{"compound": "(131̄)-oriented monoclinic Mg₂Ag₂SeO₆ surface", "space_group": "C2/m", "system": "terminated by O over 2 O, from the bulk band edges", "method": "HSE06 hybrid DFT", "valence band maximum below the vacuum level [eV]": 6.48}
{"compound": "(100)-oriented orthorhombic CoY₃O₆ surface", "space_group": "Cmc2₁", "system": "terminated by half a plane of O over Y, half a plane of O and YCoO₂, from the bulk band edges", "method": "r2SCAN+U", "electron affinity [eV]": 3.89}
{"compound": "(100)-oriented cubic TiNi₂O₄ surface", "space_group": "Fd3̄m", "system": "terminated by half a plane of Ni₂O₄ over Ti", "method": "r2SCAN+U", "sphere-integrated magnetic moment of the topmost nickel atoms [μ_B]": 1.54}
{"compound": "(112̄0)-oriented hexagonal Tl₃PO₄ surface", "space_group": "P6₃", "system": "terminated by Tl over Tl", "method": "r2SCAN meta-GGA", "outward shift δz of outer Tl atoms with respect to mid-slab [angstrom]": -0.11}
{"compound": "monoclinic ZrO₂", "space_group": "P2₁/c", "system": "vacancy–vacancy defect pair (V_Zr–V_O)", "method": "PBE0", "remark": "v_Zr can rearrange into a lower defect", "binding energy for V_O•• + V_Zr′′′′ ⇌ (V_O-V_Zr)′′ (positive = bound) [eV]": 3.07, "binding energy for V_O• + V_Zr′′′′ ⇌ (V_O-V_Zr)′′′ (positive = bound) [eV]": 1.76}
{"compound": "(101)-oriented tetragonal ZnAu₂CuMg₂Sc₂ surface", "space_group": "P4̄m2", "system": "terminated by 2 Mg over 2 Au", "method": "r2SCAN meta-GGA", "electron work function [eV]": 3.46}
{"compound": "rhombohedral AlAuBa₂", "space_group": "R3m", "method": "r2SCAN+rVV10", "electronic density of states N(EF) with SO coupling [per eV per atom]": 0.72}
{"compound": "(210)-oriented rock-salt BaO surface", "space_group": "Fm3̄m", "system": "terminated by half a plane of BaO over BaO", "method": "r2SCAN meta-GGA", "occupied surface-state energy referenced to the valence band top [eV]": 0.20, "azimuthally averaged tensile surface stress [N/m]": 0.8}